DFT results

* Y2Nb2C3 (C2/m): GGA-PBEsol bulk modulus K 154 GPa
* Cd2Zn4STe2Se3 (Cm): PET-OMat-S (machine-learned potential) bulk modulus K 48 GPa